Relaxed structures from a DFT study of a Ge vacancy near the interface of HfO2/SiO2 on Si0.5Ge0.5(001) strained to Si

They can include metastable forms and reference structures, such as a clean host or a free molecule. Learned potentials proposed many of the starting structures, and made any amorphous part.

A periodic cell (Ge39H4Hf33O130Si82, charge -4), relaxed in r2SCAN:
288
Lattice="10.8885 0 0 0 10.8885 0 1.0953 -0.3708 38.3968" pbc="T T T"
O 2.822 2.774 0.039
O 8.277 8.144 0.056
Si 9.431 9.288 0.147
Si 4.011 3.886 0.191
Si 1.94 7.074 0.246
Si 1.57 1.767 0.313
Si 4.009 9.46 0.253
Si 7.452 1.82 0.445
Si 7.171 6.991 0.352
Si 9.085 3.633 0.462
Si 0.171 8.125 1.448
Si 2.806 0.111 1.52
Si 8.449 0.059 1.587
Si 5.62 2.769 1.565
Si 2.994 5.515 1.594
Ge 5.572 8.244 1.556
Ge 10.929 2.821 1.709
Si 8.268 5.434 1.69
Si 4.227 1.4 2.933
Si 9.725 6.811 2.949
Ge 1.509 9.531 2.902
Ge 1.523 4.223 3.003
Ge 6.989 9.619 2.967
Ge 9.717 1.335 3.133
Ge 6.899 4.112 3.088
Ge 4.285 6.859 3.055
Si 2.887 2.765 4.325
Si 8.355 8.185 4.322
Si 5.557 0.045 4.367
Si 8.325 2.752 4.446
Si 0.138 5.518 4.428
Si 2.884 8.24 4.383
Ge 0.227 -0.034 4.471
Ge 5.603 5.503 4.527
Ge 1.586 1.427 5.825
Ge 6.947 1.376 5.789
Ge 4.153 4.101 5.826
Si 9.691 4.123 5.811
Ge 1.533 6.865 5.793
Ge 9.653 9.52 5.814
Si 4.247 9.566 5.794
Ge 7.038 6.893 5.859
Si 2.926 0.035 7.214
Si 8.317 0.028 7.197
Ge 5.599 2.77 7.217
Si 11.031 2.756 7.208
Si 2.888 5.533 7.224
Si 8.372 5.464 7.234
Si 5.584 8.223 7.226
Ge 11.019 8.164 7.256
Si 9.668 1.384 8.579
Ge 1.53 4.137 8.594
Ge 6.91 4.199 8.648
Si 4.314 6.775 8.624
Ge 7.056 9.502 8.627
Ge 1.541 9.573 8.619
Ge 4.238 1.403 8.652
Ge 9.581 6.891 8.712
Ge 5.678 0.023 10.023
Si 10.947 -0.025 9.984
Si 8.287 2.743 9.951
Si 2.957 2.868 10.03
Ge 11.027 5.498 10.042
Si 2.951 8.161 9.955
Si 5.828 5.738 10.156
Si 8.037 7.975 10.227
Ge 1.526 1.386 11.193
Si 9.567 9.473 11.334
Si 4.381 4.235 11.357
Ge 9.463 4.23 11.373
Ge 1.573 6.876 11.423
Ge 4.439 9.372 11.386
Ge 7.014 1.414 11.499
Si 2.971 0.048 12.601
Ge 10.966 2.715 12.665
Si 10.988 8.221 12.747
Si 2.999 5.527 12.778
Ge 7.933 5.786 12.756
Ge 6.009 7.862 12.792
Si 8.333 -0.071 12.864
Si 5.606 2.818 12.852
Ge 1.522 4.118 13.954
Ge 1.593 9.617 13.96
Si 4.236 1.341 14.103
Si 9.628 6.875 14.141
Ge 9.704 1.308 14.206
Si 6.934 4.158 14.279
Ge 4.279 6.883 14.306
Ge 7.031 9.484 14.422
Si 2.602 2.537 15.305
Si 10.839 5.243 15.283
Si 0.535 0.211 15.439
Si 8.646 3.012 15.435
Si 3.262 8.776 15.42
Si 5.045 10.429 15.417
Si 5.852 5.745 15.65
Si 8.249 7.86 15.796
O 1.542 1.423 15.881
O 9.784 4.115 15.905
O 7.06 6.769 16.084
H 0.675 5.894 16.4
O 3.063 3.358 16.642
H 5.304 -0.035 16.826
O 8.108 2.255 16.786
O 11.202 10.25 16.835
O 2.495 8.648 16.906
O 5.171 5.374 17.084
O 8.904 8.073 17.307
Si 1.3 9.342 17.77
Si 2.596 3.384 18.191
Si 7.877 2.686 18.326
O 6.457 3.47 18.344
O 1.079 3.986 18.339
O 10.037 5.903 18.339
Si 5.326 4.616 18.484
Si 9.817 7.497 18.524
O 11.264 8.221 18.48
O 2.669 1.874 18.735
O 9.251 3.45 18.769
O 3.816 4.18 18.933
O 1.984 10.237 18.927
Si 10.518 4.474 18.952
O 7.592 1.413 19.254
O 5.947 5.561 19.641
Si 2.096 0.75 19.723
O 9.113 7.768 19.985
O 0.607 1.269 20.139
O 6.765 10.011 20.276
O 10.749 4.669 20.527
Si 7.627 0.477 20.567
O 9.224 0.183 20.793
O 3.02 0.583 21.027
Si 6.424 5.138 21.14
O 7.86 4.443 21.348
Si 10.493 0.989 21.358
Si 9.247 7.959 21.599
Hf 6.037 8.745 21.602
O 5.307 4.104 21.738
O 4.174 8.13 21.766
O 7.141 1.159 21.939
O 3.247 5.71 21.927
O 6.453 6.591 21.861
Hf 9.731 4.407 22.144
O 10.373 8.931 22.069
O 10.098 2.357 22.203
O 2.853 3.121 22.387
O 9.364 6.511 22.379
O 1.642 7.737 22.413
O 7.895 8.503 22.392
Si 3.895 4.336 22.459
O 11.264 0.272 22.592
Si 3.116 7.199 22.551
Hf 3.159 1.025 22.94
O 5.465 10.161 22.889
O 11.312 4.754 23.428
Hf 0.829 9.224 23.474
O 2.758 9.973 23.597
Hf 7.626 6.613 23.689
Hf 6.631 0.796 23.841
O 4.86 1.806 23.8
O 1.701 1.783 24.06
O 3.877 4.546 24.118
O 6.495 4.963 24.119
O 3.501 7.231 24.2
Hf 10.518 1.522 24.267
O 8.481 1.94 24.322
O 8.893 4.824 24.262
O 5.956 7.6 24.374
Hf 1.89 3.809 24.47
Hf 4.543 9.224 24.575
Hf 10.483 6.007 25.011
O 11.55 7.826 24.982
O 10.794 10.607 25.043
O 8.852 7.424 25.069
O 6.417 10.09 25.176
Hf 7.512 3.571 25.341
Hf 5.07 5.894 25.28
O 3.966 0.182 25.568
O 11.055 3.017 25.561
O 1.449 5.462 25.693
O 6.554 1.691 25.76
Hf 4.534 2.197 26.015
O 2.723 3.038 26.198
O 5.588 3.99 26.25
O 3.723 8.622 26.343
Hf 2.17 7.27 26.384
O 6.803 6.218 26.578
O 3.772 5.965 26.792
O 8.779 9.725 26.84
O 9.948 5.941 26.905
Hf 8.474 7.594 27.101
Hf 10.656 10.407 27.119
Hf 6.809 10.515 27.112
O 8.014 3.725 27.226
O 1.647 0.748 27.309
O 1.397 9.093 27.276
O 10.036 1.427 27.368
Hf 3.284 10.362 27.369
Hf 1.028 2.645 27.488
O 4.595 1.278 27.782
O 6.914 8.608 27.923
Hf 6.584 5.005 28.221
O 1.954 6.835 28.401
O 10.112 7.872 28.365
O 7.266 1.114 28.455
O 10.428 3.854 28.539
Hf 8.891 2.445 28.661
O 2.283 3.777 28.657
Hf 3.492 5.457 28.832
O 4.96 3.877 28.89
O 8.16 6.1 28.883
Hf 10.087 5.808 29.058
O 5.235 6.555 29.07
O 10.686 10.303 29.208
Hf 0.921 8.492 29.344
O 2.905 9.64 29.338
Hf 5.603 1.921 29.507
Hf 5.632 8.591 29.48
O 0.934 1.871 29.745
O 7.326 3.435 29.714
O 5.443 -0.174 30.141
O 3.729 1.606 30.307
Hf 2.349 3.018 30.545
O 11.146 6.907 30.483
O 9.264 1.843 30.58
O 7.248 8.404 30.571
O 2.909 5.159 30.711
Hf 10.899 0.481 30.915
Hf 3.651 10.47 30.966
O 9.564 4.646 31.091
O 4.486 8.597 31.291
O 0.899 9.371 31.252
O 5.857 2.578 31.598
Hf 7.932 3.25 31.685
O 1.928 0.869 31.996
O 1.072 3.746 32.028
Si 7.644 8.487 32.114
Si 10.579 4.528 32.327
O 3.498 3.441 32.435
O 7.114 4.949 32.401
O 9.123 7.924 32.365
Hf 11.106 7.886 32.451
O 9.881 0.119 32.63
O 2.394 7.259 32.583
O 7.437 10.004 32.64
Hf 2.512 5.241 32.777
Si 4.828 2.655 32.852
O 7.822 1.749 32.974
O 11.198 5.853 33.004
O 6.522 7.62 33.013
O 3.212 9.878 33.123
Si 8.4 0.275 33.245
O 4.241 1.172 33.239
Hf 4.084 7.991 33.231
O 4.746 5.976 33.254
Si 2.731 0.511 33.377
O 9.786 3.595 33.43
Si 6.398 5.986 33.373
O 5.431 3.355 34.205
O 11.144 8.75 34.255
O 1.909 0.819 34.696
O 2.45 5.236 34.749
O 7.182 5.894 34.815
O 8.246 0.094 34.878
Si 9.978 3.463 35.079
O 3.45 7.653 35.144
O 11.504 2.926 35.453
O 8.787 2.533 35.621
O 9.622 4.94 35.618
O 9.256 7.489 35.586
O 3.48 2.58 35.701
Si 5.107 2.835 35.723
Si 10.755 8.164 35.691
Si 1.95 2 35.809
Si 8.471 6.088 35.788
Si 2.469 6.502 35.751
Si 7.798 1.265 35.89
O 6.186 1.6 35.865
O 11.843 7.025 36.051
O 10.805 9.238 36.949
O 5.444 3.824 36.983
O 2.87 5.919 37.227
O 1.859 1.288 37.263
O 7.851 6.004 37.291
O 8.125 0.791 37.393
H 5.71 9.636 37.406
H 10.663 3.678 37.53
O 3.982 7.973 38.229

A periodic cell (Ge39H4Hf33O130Si82, charge -1, net moment 1 μB), relaxed in r2SCAN:
288
Lattice="10.8885 0 0 0 10.8885 0 1.0953 -0.3708 38.3968" pbc="T T T"
O 8.382 7.975 0.057
Si 4.069 3.737 0.184
Si 9.499 9.154 0.173
Si 1.634 1.619 0.27
Si 2.007 6.941 0.251
Si 4.093 9.307 0.274
Si 7.513 1.69 0.44
Si 7.254 6.848 0.372
Si 9.156 3.485 0.468
Si 0.247 7.983 1.466
Si 2.868 10.847 1.52
Si 5.68 2.619 1.568
Si 3.048 5.351 1.585
Ge 5.652 8.087 1.578
Si 8.496 10.8 1.585
Ge 0.118 2.655 1.699
Si 8.339 5.274 1.711
Si 4.301 1.236 2.941
Ge 1.597 9.366 2.925
Ge 1.602 4.046 3.009
Si 9.811 6.645 2.965
Ge 4.368 6.668 3.048
Ge 7.071 9.457 2.987
Ge 9.799 1.16 3.124
Ge 6.976 3.931 3.106
Si 2.966 2.593 4.342
Si 8.437 8.016 4.336
Si 0.22 5.335 4.441
Si 2.983 8.045 4.383
Si 5.636 10.76 4.383
Si 8.407 2.559 4.453
Ge 5.674 5.317 4.542
Ge 0.297 10.679 4.487
Ge 1.665 1.249 5.836
Ge 7.053 1.167 5.821
Si 9.77 3.929 5.813
Ge 1.648 6.661 5.802
Ge 9.738 9.326 5.843
Si 4.338 9.367 5.797
Ge 4.248 3.907 5.86
Ge 7.117 6.713 5.862
Ge 5.689 2.547 7.238
Si 0.208 2.562 7.217
Si 8.454 5.282 7.224
Si 5.678 8.032 7.25
Si 3.009 10.713 7.194
Si 2.96 5.312 7.27
Ge 0.263 7.98 7.252
Si 8.416 10.703 7.26
Ge 4.353 1.121 8.64
Si 9.764 1.191 8.626
Ge 1.592 3.906 8.631
Ge 7.071 3.947 8.636
Si 4.342 6.65 8.647
Ge 1.634 9.394 8.636
Ge 9.791 6.608 8.68
Ge 7.109 9.305 8.705
Si 2.998 2.525 9.958
Si 8.411 2.537 10.014
Si 5.678 5.276 10.042
Si 2.996 8.017 10.03
Si 11.081 10.691 10.023
Ge 11.137 5.254 10.139
Ge 5.761 10.714 10.126
Si 8.476 7.918 10.152
Ge 1.686 1.101 11.323
Si 4.326 3.845 11.333
Ge 9.689 3.866 11.506
Ge 1.619 6.729 11.497
Ge 4.404 9.269 11.496
Si 9.779 9.373 11.519
Ge 7.048 1.321 11.556
Ge 7.153 6.44 11.562
Ge 11.166 2.432 12.716
Si 3.052 5.259 12.679
Si 3.088 10.763 12.795
Si 5.769 2.868 12.931
Si 8.401 10.749 12.895
Ge 5.779 7.861 12.963
Si 11.099 8.031 12.972
Si 8.313 4.916 13.211
Ge 1.59 3.992 13.977
Ge 4.934 5.794 14.005
Si 4.378 1.352 14.148
Ge 1.832 9.349 14.249
Ge 9.79 1.194 14.294
Si 9.59 6.672 14.264
Ge 7.043 9.459 14.403
Si 8.793 3.201 15.233
Si 2.716 2.492 15.359
Si 11.023 5.226 15.354
Si 0.663 0.116 15.562
Si 5.212 10.549 15.561
Si 8.087 7.818 15.812
O 1.678 1.344 15.911
O 10 4.053 15.977
Si 3.571 8.792 15.958
Si 5.046 6.842 16.084
O 6.676 7.1 16.292
H 0.963 5.824 16.429
O 7.863 2.679 16.501
O 3.1 3.327 16.723
H 5.696 0.163 16.883
O 11.251 10.34 17.037
O 8.872 8.107 17.249
O 2.636 8.9 17.341
O 4.654 5.941 17.385
Si 1.279 9.448 18.042
Si 7.655 2.978 18.091
O 6.295 3.875 18.087
Si 2.534 3.378 18.237
O 10.023 5.954 18.228
O 0.992 3.942 18.323
Si 5.097 4.884 18.504
Si 9.767 7.532 18.471
O 9.083 3.567 18.649
O 11.209 8.252 18.562
O 2.617 1.878 18.832
Si 10.421 4.502 18.84
O 3.696 4.224 19.025
O 7.28 1.724 19.074
O 1.763 10.302 19.327
O 5.794 5.704 19.718
Si 2.004 0.888 19.93
O 8.973 7.765 19.911
O 6.631 10.279 20.225
O 11.45 1.538 20.313
Si 7.432 0.817 20.416
O 10.617 4.733 20.431
O 9.044 0.573 20.612
O 2.935 0.771 21.241
Si 6.338 5.311 21.178
Si 10.295 1.233 21.368
O 7.799 4.683 21.416
Si 9.192 8.101 21.484
Hf 6.009 8.965 21.541
O 6.978 1.434 21.849
O 5.276 4.252 21.834
O 10.375 9.066 21.795
O 6.358 6.799 21.864
O 3.269 5.894 21.971
Hf 9.706 4.616 22.103
O 4.171 8.377 22.221
O 9.968 2.584 22.271
O 7.852 8.717 22.292
O 9.324 6.724 22.398
O 1.56 7.836 22.424
O 2.806 3.296 22.532
Si 3.867 4.5 22.541
O 10.856 0.389 22.644
Si 3.02 7.323 22.669
O 5.427 10.397 22.839
Hf 3.117 1.177 23.145
O 11.277 4.961 23.437
Hf 11.551 9.358 23.383
Hf 7.565 6.762 23.637
O 2.546 10.09 23.58
Hf 6.559 1.013 23.767
O 4.884 2.098 23.897
O 1.514 1.924 24.017
O 6.456 5.137 24.138
O 3.808 4.748 24.191
Hf 10.381 1.649 24.284
O 8.36 2.096 24.294
O 8.841 4.988 24.263
O 3.337 7.339 24.344
O 5.883 7.738 24.399
Hf 4.447 9.312 24.392
Hf 1.808 3.947 24.476
O 11.451 7.949 24.925
O 10.63 -0.187 25.041
Hf 10.41 6.156 25.026
O 8.718 7.572 25.1
O 6.213 10.293 25.149
O 3.697 0.461 25.349
Hf 7.484 3.729 25.322
Hf 5.035 6.05 25.308
O 10.973 3.2 25.57
O 6.562 1.79 25.841
O 1.362 5.604 25.764
Hf 4.541 2.304 26.044
O 2.698 3.104 26.184
O 5.574 4.128 26.245
Hf 2.146 7.433 26.288
O 3.714 8.889 26.304
O 6.704 6.357 26.651
O 3.741 6.143 26.813
O 8.599 9.858 26.824
O 9.781 6.096 26.912
Hf 6.81 -0.151 27.023
O 1.452 0.865 27.149
Hf 8.291 7.676 27.096
Hf 10.519 10.504 27.083
O 7.989 3.839 27.216
O 1.273 9.204 27.168
Hf 3.019 10.565 27.204
O 9.919 1.539 27.317
Hf 0.933 2.803 27.449
O 4.697 0.955 27.649
O 6.484 8.912 27.848
Hf 6.505 4.986 28.21
O 9.958 8.028 28.344
O 1.931 6.993 28.366
O 7.268 1.207 28.475
O 10.385 3.99 28.504
O 2.242 3.877 28.607
Hf 8.874 2.567 28.679
O 4.909 3.715 28.753
Hf 3.358 5.569 28.786
O 8.02 6.238 28.871
Hf 9.951 5.93 29.054
O 5.215 6.46 29.145
O 2.776 9.795 29.164
O 10.632 10.415 29.173
Hf 11.715 8.583 29.284
Hf 5.61 1.936 29.515
O 0.936 1.947 29.65
O 7.304 3.53 29.718
Hf 5.771 8.4 29.686
O 5.421 10.55 29.973
O 3.734 1.563 30.19
O 11.073 6.995 30.417
Hf 2.382 3.041 30.484
O 9.285 1.931 30.566
O 2.92 5.178 30.675
O 7.379 8.242 30.672
Hf 3.614 10.417 30.825
Hf 10.916 0.556 30.884
O 9.552 4.702 31.063
O 4.415 8.523 31.188
O 0.924 9.412 31.193
O 5.871 2.54 31.551
Hf 7.948 3.283 31.708
O 1.96 0.894 31.903
O 1.085 3.735 31.95
Si 7.722 8.444 32.239
Si 10.599 4.534 32.274
O 3.535 3.433 32.358
O 7.096 4.962 32.399
O 9.186 7.89 32.498
Hf 11.178 7.913 32.459
O 9.899 0.132 32.566
O 2.41 7.255 32.568
O 7.474 9.995 32.594
Si 4.848 2.637 32.827
Hf 2.535 5.225 32.76
O 7.83 1.741 32.934
O 11.252 5.853 32.928
O 3.222 9.869 33.001
O 6.527 7.628 33.075
Si 8.428 0.278 33.216
O 4.266 1.151 33.172
O 4.75 5.984 33.243
Si 2.756 0.506 33.292
Hf 4.069 7.987 33.275
O 9.809 3.59 33.372
Si 6.398 5.975 33.414
O 5.45 3.327 34.176
O 11.199 8.718 34.269
O 1.934 0.783 34.613
O 2.478 5.194 34.713
O 8.299 0.063 34.833
O 7.202 5.858 34.829
Si 10.019 3.422 35.041
O 3.441 7.611 35.127
O 11.543 2.871 35.397
O 3.514 2.519 35.647
O 8.821 2.492 35.563
O 9.67 4.902 35.566
O 9.279 7.447 35.577
Si 5.143 2.771 35.703
Si 10.781 8.109 35.702
O 6.231 1.54 35.797
Si 1.985 1.932 35.77
Si 8.512 6.035 35.796
Si 2.479 6.431 35.755
Si 7.845 1.221 35.867
O 11.853 6.942 36.021
O 5.487 3.729 36.976
O 10.857 9.149 36.974
O 1.913 1.192 37.207
O 2.9 5.83 37.203
O 7.918 5.892 37.296
O 8.178 0.732 37.356
H 5.807 9.486 37.432
H 10.707 3.532 37.523
O 4.077 7.816 38.228
O 4.002 2.229 38.382

A periodic cell (Ge39H4Hf33O130Si82), relaxed in r2SCAN:
288
Lattice="10.8885 0 0 0 10.8885 0 1.0953 -0.3708 38.3968" pbc="T T T"
O 2.9 2.621 0.007
O 8.371 8 0.074
Si 4.065 3.756 0.179
Si 2.002 6.958 0.246
Si 9.494 9.173 0.166
Si 1.628 1.636 0.269
Si 4.088 9.328 0.272
Si 7.51 1.712 0.437
Si 7.249 6.864 0.367
Si 9.154 3.508 0.467
Si 0.241 8.004 1.463
Si 2.865 10.869 1.519
Si 5.677 2.645 1.569
Si 3.045 5.372 1.582
Ge 5.646 8.104 1.574
Si 8.493 10.822 1.581
Ge 0.112 2.674 1.698
Si 8.338 5.295 1.71
Si 4.297 1.26 2.938
Ge 1.59 9.389 2.92
Ge 1.595 4.069 3.002
Ge 4.359 6.69 3.046
Si 9.805 6.67 2.963
Ge 7.063 9.479 2.978
Ge 9.79 1.184 3.123
Ge 6.969 3.962 3.105
Si 2.959 2.618 4.336
Si 8.431 8.045 4.332
Si 8.395 2.584 4.446
Si 0.213 5.357 4.434
Si 2.974 8.069 4.377
Si 5.629 10.781 4.376
Ge 5.67 5.351 4.545
Ge 0.291 10.704 4.483
Ge 7.047 1.184 5.814
Ge 1.655 1.277 5.831
Si 9.754 3.958 5.802
Ge 1.641 6.682 5.796
Si 4.328 9.392 5.789
Ge 9.733 9.351 5.84
Ge 4.249 3.928 5.851
Ge 7.109 6.757 5.87
Ge 5.68 2.559 7.232
Si 11.075 2.59 7.202
Si 8.44 5.31 7.217
Ge 0.251 7.997 7.245
Si 2.995 10.731 7.182
Si 2.968 5.339 7.254
Si 5.67 8.083 7.262
Si 8.414 10.73 7.259
Ge 4.344 1.13 8.632
Si 9.755 1.218 8.628
Ge 1.578 3.939 8.59
Ge 7.059 3.966 8.621
Si 4.343 6.679 8.638
Ge 1.621 9.414 8.626
Ge 9.771 6.634 8.677
Ge 7.103 9.366 8.733
Si 2.945 2.52 9.902
Si 8.408 2.582 10.012
Si 5.673 5.294 10.028
Si 2.997 8.047 10.015
Si 11.067 10.707 10.015
Ge 11.15 5.287 10.109
Si 8.46 7.946 10.161
Ge 5.749 10.779 10.183
Si 4.233 3.884 11.246
Ge 1.683 1.102 11.315
Ge 9.745 3.878 11.476
Ge 1.596 6.784 11.473
Ge 4.417 9.253 11.51
Si 9.745 9.417 11.517
Ge 7.049 1.436 11.617
Ge 7.169 6.421 11.558
Si 2.971 5.254 12.628
Ge 11.157 2.408 12.719
Si 3.097 -0.122 12.78
Si 8.362 -0.11 12.917
Si 5.574 2.955 12.923
Ge 5.766 7.794 12.984
Si 11.09 8.082 12.953
Si 8.445 4.971 13.173
Ge 1.577 3.971 13.976
Ge 4.889 5.64 13.964
Si 4.34 1.341 14.2
Ge 1.83 9.368 14.232
Ge 9.788 1.181 14.313
Si 9.654 6.698 14.282
Ge 7.034 9.428 14.41
Si 8.816 3.19 15.262
Si 2.689 2.49 15.396
Si 11.056 5.225 15.377
Si 0.661 0.101 15.577
Si 5.21 10.507 15.575
Si 8.118 7.8 15.815
O 1.641 1.353 15.935
Si 3.565 8.731 15.904
O 10.011 4.065 15.98
Si 5.096 6.748 16.043
O 6.722 7.009 16.221
H 1.005 5.81 16.449
O 7.873 2.673 16.509
O 3.078 3.337 16.738
H 5.678 0.103 16.907
O 11.271 10.284 17.025
O 8.876 8.091 17.253
O 2.635 8.799 17.285
O 4.69 5.915 17.371
Si 1.311 9.395 18.029
Si 7.658 2.961 18.112
O 6.292 3.848 18.084
O 10.021 5.939 18.217
Si 2.528 3.376 18.266
O 0.986 3.936 18.335
Si 5.11 4.867 18.521
Si 9.772 7.514 18.487
O 11.223 8.224 18.563
O 9.087 3.557 18.652
O 2.626 1.875 18.843
Si 10.418 4.498 18.865
O 3.696 4.232 19.029
O 7.284 1.698 19.072
O 1.849 10.272 19.269
O 5.814 5.694 19.715
Si 2.025 0.851 19.925
O 8.976 7.754 19.912
O 6.623 10.259 20.22
O 11.447 1.455 20.285
Si 7.43 0.791 20.424
O 10.618 4.744 20.442
O 9.04 0.544 20.61
O 2.94 0.739 21.241
Si 6.349 5.302 21.187
Si 10.298 1.199 21.364
O 7.806 4.662 21.407
Si 9.197 8.091 21.491
Hf 6.009 8.956 21.558
O 6.977 1.418 21.848
O 5.28 4.244 21.827
O 10.39 9.049 21.782
O 6.371 6.791 21.863
O 3.274 5.879 21.971
Hf 9.704 4.597 22.123
O 9.985 2.565 22.245
O 4.172 8.361 22.21
O 7.862 8.714 22.296
O 9.322 6.711 22.396
O 1.564 7.819 22.426
O 2.817 3.277 22.526
Si 3.872 4.486 22.543
O 10.854 0.367 22.647
Si 3.025 7.309 22.67
O 5.421 10.392 22.845
Hf 3.125 1.161 23.151
O 11.282 4.945 23.438
Hf 0.667 9.34 23.387
Hf 7.571 6.76 23.648
O 2.548 10.074 23.582
Hf 6.564 1.002 23.775
O 4.889 2.089 23.899
O 1.519 1.91 24.011
O 6.462 5.131 24.135
O 3.813 4.735 24.19
Hf 10.387 1.634 24.285
O 8.367 2.092 24.283
O 8.847 4.978 24.259
O 3.344 7.328 24.344
O 5.886 7.734 24.394
Hf 4.447 9.304 24.402
Hf 1.814 3.933 24.479
O 11.457 7.934 24.928
O 10.635 -0.197 25.044
Hf 10.417 6.142 25.034
O 8.728 7.564 25.104
O 6.216 10.285 25.153
O 3.7 0.45 25.344
Hf 7.488 3.72 25.324
Hf 5.039 6.04 25.308
O 10.978 3.186 25.569
O 6.571 1.782 25.839
O 1.369 5.59 25.766
Hf 4.546 2.297 26.047
O 2.702 3.091 26.185
O 5.578 4.118 26.241
Hf 2.15 7.422 26.294
O 3.717 8.879 26.309
O 6.709 6.349 26.648
O 3.748 6.133 26.815
O 8.602 9.85 26.826
O 9.787 6.084 26.916
Hf 6.814 -0.161 27.029
Hf 8.296 7.67 27.101
Hf 10.522 10.496 27.089
O 1.455 0.857 27.152
O 7.992 3.832 27.216
O 1.277 9.195 27.169
Hf 3.021 10.557 27.207
O 9.922 1.532 27.32
Hf 0.935 2.795 27.454
O 4.7 0.947 27.648
O 6.49 8.902 27.851
Hf 6.51 4.982 28.212
O 9.963 8.02 28.345
O 1.934 6.983 28.368
O 7.269 1.201 28.477
O 10.387 3.983 28.508
O 2.246 3.867 28.61
Hf 8.876 2.561 28.681
O 4.913 3.709 28.751
Hf 3.363 5.559 28.789
O 8.023 6.234 28.872
Hf 9.955 5.922 29.059
O 5.219 6.453 29.147
O 2.778 9.787 29.164
O 10.634 10.407 29.177
Hf 11.72 8.577 29.286
Hf 5.612 1.931 29.516
O 0.936 1.94 29.653
O 7.306 3.525 29.719
Hf 5.775 8.394 29.69
O 5.421 10.543 29.971
O 3.737 1.558 30.194
O 11.075 6.991 30.422
Hf 2.381 3.034 30.489
O 9.284 1.925 30.57
O 2.92 5.172 30.678
O 7.383 8.243 30.677
Hf 3.614 10.411 30.826
Hf 10.916 0.55 30.887
O 9.553 4.699 31.066
O 4.417 8.519 31.192
O 0.929 9.409 31.195
O 5.873 2.536 31.554
Hf 7.948 3.28 31.708
O 1.962 0.893 31.907
O 1.086 3.733 31.955
Si 7.724 8.443 32.244
Si 10.601 4.534 32.276
O 3.536 3.431 32.362
O 7.098 4.958 32.404
O 9.188 7.889 32.507
Hf 11.179 7.91 32.456
O 9.901 0.13 32.573
O 2.412 7.253 32.572
O 7.475 9.994 32.605
Si 4.849 2.636 32.828
Hf 2.536 5.224 32.761
O 7.833 1.742 32.945
O 11.253 5.852 32.932
O 3.225 9.869 33.005
O 6.527 7.626 33.077
Si 8.43 0.277 33.222
O 4.268 1.154 33.185
O 4.75 5.981 33.249
Si 2.759 0.506 33.295
Hf 4.072 7.987 33.272
O 9.81 3.592 33.377
Si 6.399 5.973 33.414
O 5.45 3.331 34.178
O 11.205 8.719 34.27
O 1.938 0.786 34.618
O 2.474 5.197 34.719
O 8.301 0.068 34.842
O 7.203 5.86 34.833
Si 10.019 3.427 35.041
O 3.443 7.616 35.132
O 11.541 2.875 35.408
O 8.823 2.5 35.576
O 9.672 4.907 35.574
O 9.281 7.452 35.587
O 3.514 2.525 35.661
Si 5.142 2.778 35.7
Si 10.783 8.114 35.7
O 6.23 1.549 35.809
Si 1.985 1.938 35.769
Si 8.514 6.039 35.793
Si 2.478 6.438 35.753
Si 7.844 1.229 35.867
O 11.856 6.953 36.04
O 5.484 3.739 36.977
O 10.852 9.162 36.973
O 1.91 1.203 37.213
O 2.903 5.84 37.208
O 7.919 5.902 37.299
O 8.171 0.745 37.364
H 5.805 9.508 37.434
H 10.715 3.563 37.529
O 4.066 7.84 38.237
